First-principles data

Task: estimate the r2SCAN + T-matrix and Boltzmann transport result for the point defect Sn_As in cubic BAs (charge state -1, free-carrier scattering neglected, defect concentration 1 × 10²⁰ cm⁻³) (remark: this method missed its lab check on dopants that give free carriers).
Answer: mean phonon-defect scattering rate from the force-constant change alone (1.5 THz) 0.017 ns⁻¹, mean phonon-defect scattering rate from the force-constant change alone (2 THz) 0.055 ns⁻¹, mean phonon-defect scattering rate from the force-constant change alone (3 THz) 0.44 ns⁻¹, mean phonon-defect scattering rate from the force-constant change alone (4 THz) 5.0 ns⁻¹, mean phonon-defect scattering rate from the force-constant change alone (6 THz) 18 ns⁻¹ and mean phonon-defect scattering rate from the force-constant change alone (8 THz) 8.4 ns⁻¹

Q: What does rev-vdW-DF2 give for the band of the bend of CH bonded to two C and Hf (the 5th highest in wavenumber of 5 such; 2 modes per cell) at the reacting site after the step O-H* + Hf(MeCp)2Me(OMe) → O-Hf(MeCp)2(OMe)* + CH4 on α-cristobalite SiO2(101) with 4.9 single silanols per nm² (1.6 nm² cell) (remark: such values missed their lab check in r2SCAN+rVV10; the product may have lower forms)?
A: The harmonic wavenumber (intensity-weighted mean) is 784 cm-1.

Q: What does r2SCAN+rVV10//rev-vdW-DF2 give for CoSi(100) (Co/Si termination) with a cyclopentadienyl adlayer (slab cell with a surface area of 1.56 nm²) (remark: not checked against measurements; the slab's lower magnetic state isn't used)?
A: The mean formation energy per adsorbate (5.1 per nm², against CH4(g) and H2(g)) is 6.66 eV.

Q: What does RPBE give for TiN (space group Fm3̄m) (constant hydrostatic P = −2 GPa, tension ∥ [111], other σij relaxed, σ and ε referenced to the state under P alone) (remark: not checked against measurements; in r2SCAN an instability sets in before the peak)?
A: The ideal tensile strength (first peak of the true stress) is 93.7 GPa and the engineering tensile strain at the peak stress is 42.5 %.

Task: estimate the r2SCAN with half a core hole result for an O atom (neighbours Ga at 1.83 Å (which has 4 O), Zn at 1.92 Å (4 O), Zn at 1.98 Å (4 O)) in amorphous In-Ga-Zn-O (In:Ga:Zn = 1:1:4) (quenched structure 2, no defects, broadening of 1 eV, energy axis shifted so the ZnO peak matches experiment) (remark: not checked against measurements; a learned potential made the glass).
Answer: peak cross-section of the O K-edge absorption (1st of 2 peaks) 1.20 Mb and peak cross-section of the O K-edge absorption (2nd of 2 peaks) 1.11 Mb

Task: estimate the HSE06 ΔSCF on r2SCAN+rVV10 geometries result for an S atom (in FS; bonded to F, and to Si of the surface) of reacted SF4 (split into FS (on Si) and 3 × F (on Si)) on bare Si(100), with buckled dimers (p(2×2)) (coverage 0.85 per nm²) (remark: not checked against measurements; other products may be lower; less sure, as electrons probably drifted into a level that the hole pulls down).
Answer: core-level S 2p3/2 binding-energy shift (relative to S bonded to 4 F in gaseous SF4) -9.55 eV

Q: What does RPBE//r2SCAN+rVV10 give for the etch step HBr(g) → Br (on 1 Ga) + H (on 1 OH) (HBr splitting its H-Br bond, starting over Ga and O) on hydroxylated β-Ga2O3(010), with 5.8 terminal OH and 5.8 bridging OH per nm² (A_cell = 1.37 nm²) (remark: not checked against measurements)?
A: The adsorption energy before reaction (negative if bound) is 0.20 eV, the reaction energy (from the separated reactants to the product) is -0.32 eV and the energy of the same dissociation (from the separated reactants to its lowest product found, which may be bonded otherwise than in the equation) is -0.50 eV.

Task: estimate the r²SCAN result for an In atom (bonded to 5 O; 2.47 Å from the defect) at an O vacancy holding two H (charge +2; as one H on metal and a hydroxyl; the missing O was bonded to 1 In and 3 Zn; nearest metals Zn at 1.7 Å, Zn at 2.2 Å, Zn at 2.2 Å, In at 2.5 Å and Zn at 3.0 Å) in amorphous In-Ga-Zn oxide (In:Ga:Zn = 2:1:3) (remark: not checked against measurements; a learned potential made the glass; without the cell's charged background, about 0.2 eV higher per unit of positive charge; with the core hole its sign may differ).
Answer: initial-state In 1s binding-energy shift (relative to its element's mean in the defect-free film) 0.20 eV and initial-state In 1s binding-energy shift (relative to the same atom without the defect) 0.18 eV

Q: What does r2SCAN+rVV10 give for a supported Mo_3 cluster on a single layer of MoTe₂ (lowest-energy isomer identified, without surface reaction) (remark: this method missed its lab check; an atom lies within the surface; includes the cost of raising sunken adatoms to the surface; rests on an intact structure that is metastable against reacting with the surface; the flat form isn't level)?
A: The energy to detach one atom as an isolated adatom is -0.04 eV.

Q: What does HSE06 (partly with r2SCAN force constants) + T-matrix and Boltzmann transport give for the point defect Feᵢ in 4H-SiC (space group P6₃mc) (4H polytype, neutral charge state, 2 unpaired electrons, directionally averaged) (remark: the same calculation in r2SCAN missed its lab check; leaves out scattering by the defect's spin or reorientation; from a small supercell, whose images affect the defect strongly)?
A: The threshold defect concentration (lowering the lattice thermal conductivity at 300 K by 10%) is 1.8e+18 cm⁻³ and the threshold defect concentration (lowering the lattice thermal conductivity at 300 K by 50%) is 3.1e+19 cm⁻³.

Q: What does r2SCAN-D4//ωB97X-D3(BJ) give for the gas-phase ion-pair formation e⁻ + CoCl2(NCMe) → CoCl(NCMe)⁺ + Cl⁻ + e⁻ (NCMe: acetonitrile) (remark: not checked against measurements)?
A: The thermochemical threshold energy at 0 K is 7.13 eV.

Task: estimate the HISS result for an N vacancy with added O near the interface of Al2O3 on GaN(0001) (interface 1 (Al₂O₃ on Ga-polar GaN(0001)), 1.5 Å into the GaN) (remark: one site in one model; a metastable level in HSE06; the same calculation in HSE06 missed its lab check).
Answer: transition level above valence band of GaN (0/-1) 3.42 eV

Q: What does r²SCAN give for Mn segregant at the Al-terminated Mo(110)/α-Al₂O₃(0001) coincidence interface (substituting for Mo 0.4 Å from the interface plane, towards the Al2O3, one solute atom per 0.77 nm², matched at 11:4 surface cells, rotated by 7.1°, Al2O3 strained by 2.4% and -3.9%) (remark: not checked against measurements; an idealized interface, with no sites tried inside the Al2O3; the cell's two interfaces act on each other across the thin layer)?
A: The segregation energy from a substitutional site in bulk Mo (negative if bound) is -0.74 eV.

Task: estimate the ωB97M(2)//PBE0-D3(BJ) result for the gas-phase reaction Ga(OMe)3 → GaH(OMe)2 + HCHO (remark: not checked against measurements).
Answer: activation enthalpy at 298 K (one step) 173.2 kJ/mol

Q: What does scalar-relativistic r2SCAN give for an isolated neutral Al–Se atom pair (lowest-lying state found, taken as positive with the positive pole at Se)?
A: The dipole moment (0.5 Å apart) is 2.53 D, the dipole moment (0.7 Å apart) is 1.39 D, the dipole moment (0.8 Å apart) is 1.25 D, the dipole moment (0.9 Å apart) is 0.99 D, the dipole moment (1 Å apart) is 0.71 D and the dipole moment (1.1 Å apart) is 0.34 D.

Task: estimate the r²SCAN result for an In atom (with a share of the trapped electrons; neighbours O at 2.04, 2.10, 2.29 and 2.37 Å; nearest metal Ga at 2.59 Å; 1.54 Å from the defect) at an O vacancy (charge 0; the missing O was bonded to 3 In and 1 Ga; nearest metals In at 1.5 Å, Ga at 1.8 Å, In at 2.6 Å, In at 2.7 Å and Ga at 3.2 Å) in low-density amorphous InGaZnO₄ (5.53 g/cm³) (remark: a learned potential made the glass; includes a lasting rearrangement of the glass).
Answer: gain of s electrons in the atom's sphere (relative to the same atom without the defect) 0.10